Calculations on In1 Ni2 Y2 [Cmmm] with GGA-PBEsol yield a total magnetic moment per atom of 0.00 μB/atom.
Calculations on the (112) face of Cu3 Rh1 [I4/mmm] with PET-MAD, on structures that it relaxed and DFT didn't (remark: on (112), O next to Cu, H to Rh) yield an energy barrier for dissociating gaseous H2O on the surface from a machine learning force field (MLFF), with structures optimised by the same model of 0.44 eV, a ΔE‡(H2O* dissociation, MLIP//MLIP) of 0.84 eV and a H2O dissociation TS energy from a machine-learning potential on structures it optimized of 0.44 eV.
With r²SCAN, we obtain for the (110) face of Sb1 Sc1 Zr2 [I-4] a surface energy γ of 1.19 J/m2.
With r2SCAN+rVV10, we obtain for Ba1 Hf1 O6 Sn1 Sr1 [F-43m] a total magnetic moment per atom of 0.00 μB/atom.
Calculations on Al1 As1 Ga1 P1 [R3m] with r²SCAN yield a crystal density of 3.89 g/cm3, an E_hull (compound itself excluded from the hull) of 15 meV/atom and an atomization energy per atom of 3.76 eV/atom.
Calculations on Sb on Ti's site in ZnTiN2 [Pna21] with the study of a defect (r2SCAN, against HSE06's band edges) yield an E_f(defect) at EF = (EV + EC)/2 for the most favorable chemical potentials of 1.13 eV.
With the study of a defect (r2SCAN, against HSE06's band edges), we obtain for interstitial H in Dy2O3 [P-3m1] an E_f(defect) at EF = (EV + EC)/2 for the most favorable chemical potentials of 1.57 eV.
With r²SCAN, we obtain for Y2MgBe2Si2O10 [P21/c] a shear modulus G of 99 GPa and a tensile modulus of 247 GPa.
With r²SCAN, we obtain for the (001) face of Se2 Y3 [Pnma] a workfunction of 3.01 eV.
Calculations on Ge3 Pt1 [Cmce] with r²SCAN yield an E_form of -0.07 eV/atom.
With r²SCAN, we obtain for chalcopyrite CdGeP2 [I-42d] a bulk modulus of 74 GPa.
With r²SCAN, we obtain for the (10-11) face of C1 Ga1 W2 [P63/mmc] a surface energy γ of 1.84 J/m2.
With DD-r2SCANH with spin-orbit coupling, we obtain for Hg1 K2 O2 [I4/mmm] a theoretical bandgap of 4.91 eV.
Calculations on La4 O4 S3 [Amm2] with r2SCAN+rVV10 yield a crystal density of 5.45 g/cm3, an E_hull (compound itself excluded from the hull) of 3 meV/atom and an atomization energy per atom of 6.60 eV/atom.
With the study of a defect (r2SCAN, against HSE06's band edges), we obtain for substitutional Fe on the Ti site (FeTi) in rutile titanium dioxide an E_f(defect) at EF = (EV + EC)/2 for the most favorable chemical potentials of 0.47 eV.
With r2SCAN+rVV10, we obtain for As7 In24 Ni1 Se48 [P1] an E_form of -0.50 eV/atom.
Calculations on Ag2SiO3 [P212121] (start: HSE06) with G₀W₀@HSE06 with spin-orbit coupling yield a theoretical bandgap of 2.83 eV.
With r2SCANh, we obtain for Be8 Cd7 P32 Sn16 Sr1 [P-4] a mean atomic volume of 22.7 A^3/atom.
With the study of adsorption in HSE06+D4 (starting from r2SCAN+rVV10's structures), we obtain for the (010) face of Ba1 Cu1 La1 Te3 [Pnma] an energy of adsorption of sulfur from D4-corrected HSE06 of -0.61 eV.
With r²SCAN, we obtain for Cu1 Ga1 Se3 Zn1 [C222] a crystal density of 5.46 g/cm3, an E_hull (compound itself excluded from the hull) of 8 meV/atom and an atomization energy per atom of 3.29 eV/atom.
Calculations on Cs2 N2 O5 [Ima2] with r2SCAN+rVV10 yield a mean atomic volume of 18.4 A^3/atom.
With r2SCAN+rVV10, we obtain for La2 Pb5 [Cmmm] a crystal elongation from the Wulff construction of 1.04, an ECS flatness of 1.004, an area-averaged γ of the equilibrium crystal shape (ECS) of 0.78 J/m2, a formation energy of a 5-nanometer particle of -0.433 eV/atom and a Wadell sphericity of the Wulff polyhedron of 0.93.
Calculations on silver tungsten sulfide (Ag2WS4) [I-42m] with r2SCAN+rVV10 yield a crystal density of 5.23 g/cm3, an E_hull (compound itself excluded from the hull) of 106 meV/atom and an atomization energy per atom of 4.21 eV/atom.
Calculations on a neutral Zn vacancy in Cd2ZnSe2S [Cmc21] with r2SCAN+rVV10 yield a ΔM_tot per vacancy of 0.00 μ_B.
Calculations on B3 Cr5 [I4/mcm] with r²SCAN yield a shear modulus G of 216 GPa and a tensile modulus of 526 GPa.
Calculations on Al31 N32 Sb1 [P-43m] with r²SCAN yield a crystal density of 3.42 g/cm3, an E_hull (compound itself excluded from the hull) of 95 meV/atom and an atomization energy per atom of 5.66 eV/atom.
With r²SCAN, we obtain for the (001) face of N1 V2 Zr1 [P4/nmm] a workfunction of 2.57 eV.
With an optimally tuned hybrid with spin-orbit coupling, we obtain for cinnabar (HgS) [P3221] a theoretical bandgap of 2.36 eV. Experimentally, HgS (P3221) has a band gap of 2.0 eV (red form).
Calculations on titanium diphosphide (TiP2) [Pnma] with r2SCAN+rVV10 yield a shear modulus G of 99 GPa and a tensile modulus of 241 GPa.
Calculations on the (100) face of spinel CuCr2Se4 (slab: large) with learned potential, on a structure that it relaxed and DFT didn't yield a MLIP adsorption energy of Cl (MLIP-relaxed structure, no DFT relaxation) of 0.03 eV.
With r2SCAN+rVV10, we obtain for Ac2 In1 Te1 [Cmcm] a largest local moment of 0.08 μ_B, a saturation magnetization of 0.00 T, a Fermi-level spin polarization magnitude of 0.00 % and a min(E_non-FM) − EFM of -6 meV per magnetic atom.
With r²SCAN, we obtain for the (111) surface of Pr2NiGa12 [P4/nbm] (no spin) a surface energy γ of 0.98 J/m2.